Calculated properties

| Crystal | Space group | System | lab value | Functional | Result |
|---|---|---|---|---|---|
| Ge4SSe3 | Pm, No. 6 | - | - | GW (G0W0@PBEsol) | calculated smallest direct gap 1.306 eV |
| Ti2VWSi8 | C222, No. 21 | (001) in-plane biaxial strain of -2% | - | DFT (r2SCAN) | calculated band gap 0.00 eV |
| MgZnO2 | Cm | - | Mg0.5Zn0.5O (alloy): band gap = 4.5 eV (film) | PBE0 | calculated band gap 4.38 eV |
| ZnBiAlS4 | I-4, No. 82 | - | - | DFT (LDA) | calculated band gap 1.03 eV |